Calculated properties

anatase (TiO2) by GW (G₀W₀@PBE) => calculated E_g 3.6 eV; vs experiment: band gap = 3.2 eV (anatase)
Cd6S3SeTe2 (P3m1), under biaxial strain of +2% in the (11-20) plane by PET-OMat-S (machine-learned potential) => volume per atom 31 Å³ per atom
KSc2AgS4 (P2/m) by PBEsol => density ρ 3.704 g cm⁻³, average nearest-neighbor distance ⟨d_NN⟩ 2.630 Å, unit cell dimension a 6.445 Å, unit-cell parameter b 3.692 Å, unit-cell edge length c 6.885 Å, lattice angle β of the conventional cell 92.03 degrees
Ce2O2Te (I4/mmm) by WC => magnetic moment 0.4 μB/atom
Mg2AuAg (Fm-3m), under biaxial strain of -3% in the (111) plane by revPBE => volume per atom 18 Å³ per atom
Li6S2ClI (P4/mmm) by r2SCAN => calculated E_g 4.2 eV
I-AuBr (I41/amd), +3.6% shear strain between [001] and [100] by PBE+D3(BJ) => orientationally averaged effective hole mass (harmonic average) 0.413 m_0, total energy per atom referenced to zero strain 0.042 meV atom⁻¹, shear stress τ 0.017 GPa
CuCr4VS8 (F-43m), under biaxial strain of -3% in the (001) plane by PBE (remark: not the ground state) => density ρ 4.012 g cm⁻³, average nearest-neighbor distance ⟨d_NN⟩ 2.301 Å, smallest first-neighbour distance of chromium 2.346 Å, maximum first-shell Cr–neighbour separation r_max 2.449 Å, strain perpendicular to the (001) plane 3.025 %
SnGe4SiN8 (R3m) by PBEsol => K_0 229 GPa
InGa3O6 (R3), +2% biaxial strain in the (0001) plane by WC => orientationally averaged effective hole mass (harmonic average) 1.843 m_0
Ti3CrCN3 (Cm), -3% strain applied along the [001] axis by r2SCAN => maximum first-shell Ti–neighbour separation r_max 2.169 Å, average transverse strain 0.672 %
In2AsSb (Pmn2_1) by PBEsol => volume per atom 31 Å³ per atom
RuCo3Si4 (R3) by LDA => magnetic moment 0.1 μB/atom
ScAg (P4/nmm) by r2SCAN => D(E) averaged from about 0.2 eV below to about 0.2 eV above E_F 1.341 states/eV per atom, avg. Fermi velocity v_F 1.523 10⁵ m/s
IrNi2Si6 (I4/mmm) by PBE => volume per atom 14 Å³ per atom
BaSrZrSnO6 (P4/nmm) by PBEsol (remark: doubtful) => average electron effective mass 0.43 m_0
CdSn4SeTe4 (I4mm) by PET-MAD-S 1.6 (machine-learned potential) => volume per atom 31 Å³ per atom
Fe3Pt2Co3 (P-4m2) by PET-OMat-S (machine-learned potential) => K_0 160 GPa
Ge5Si (Imm2), under biaxial strain of -0.75% in the (001) plane by r2SCAN => calculated direct gap E_g,dir 0.992 eV
In6GaAlP8 (Pm) by GFN1-xTB (tight binding) => volume per atom 25 Å³ per atom
In2GaP2As (Imm2), -0.75% biaxial strain in the (001) plane by PET-MAD-S 1.6+D3(BJ) (machine-learned potential) => total energy per atom referenced to zero strain 0.792 meV atom⁻¹, mean biaxial stress (tension positive) -0.704 GPa
CsCl-type FeAl by LAK => magnetic moment 1.2 μB/atom
HfZrTi2Se8 (C222) by r2SCAN => ΔH_f -1.2 eV per atom
InI, 2D sheet, -1.6% equibiaxial in-plane strain by PBEsol => calculated direct gap E_g,dir 1.909 eV